sulfur-doped cubic BN (space group F-43m), 6.25% N-site substitution, 5.3×10²¹ cm⁻³, neutral dopants on a regular lattice, r2SCAN cell of the dopant-free crystal, SOC off | r²SCAN (remark: not checked against measurements) | Fermi level above the conduction band edge (undoped host with as many electrons in jellium): 1.132 eV
AlP (F-43m) at a substitutional S doping level of 7.6×10²⁰ cm⁻³ (P-site dopant fraction x = 3.12%), neutral dopants on a regular lattice, r2SCAN cell of the dopant-free crystal, SOC off | HSE06 on r2SCAN geometries (remark: not checked against measurements) | Fermi level above the conduction band edge: 0.352 eV